## a-InGaZnO4 at a low density of 4.75 g/cm³, O atom (bonded to 1 In, 1 Ga and 2 Zn; 2.95 Å from the defect) at interstitial H (charge -1; as H on metal; nearest metals Ga at 1.7 Å, Zn at 1.8 Å, Ga at 3.1 Å, In at 3.4 Å and In at 3.5 Å)
DFT-r2SCAN results
remark: not checked against measurements; a learned potential made the glass; usually not the lowest form at this charge; without the cell's charged background, about 0.2 eV higher per unit of positive charge; with the core hole its sign may differ
initial-state O 1s binding energy relative to the average for oxygen in the defect-free film: -0.52 eV
initial-state O 1s core-level binding energy shift relative to the same atom in the defect-free structure: -0.37 eV

## amorphous SiO2 film surface with an areal OH density of 4.1/nm², reaction O-H* + benzaldehyde → O-(benzaldehyde·H)*, lateral cell area: 1.45 nm²
rev-vdW-DF2//r2SCAN+rVV10 results
remark: r2SCAN+rVV10 missed its lab check on barriers; one patch of a glass that a learned potential made; the slab has a lower form
activation barrier relative to the adsorbed state: 1.34 eV
apparent activation energy relative to the separated reactants: 0.07 eV

## monoclinic HfO2, Au at an interstitial site (Au_i), M_tot = 1 μ_B at q = 0, M_tot = 0 μ_B at q = -1
DFT-HSE06 results
remark: one charge is never the lowest (negative U); one vibration describes it poorly; the host also self-traps holes; such values missed their lab check
PL FWHM (0 K, hole capture, initial charge -1): 0.41 eV

## RuO4(ads) → RuO3(ads) + O(ads) on Ru(0001) at a NH precoverage of 7.9 nm⁻², simulation cell of 1.02 nm² in the surface plane
r2SCAN+rVV10//rev-vdW-DF2 results
remark: the same calculation in rev-vdW-DF2 missed its lab check on clean surfaces' barriers; the layer rearranges into a higher form than its reference, and a lower one may exist; the clean surface's value is doubtful
ΔEa,app (covered − clean), with gas-phase reference states: 1.12 eV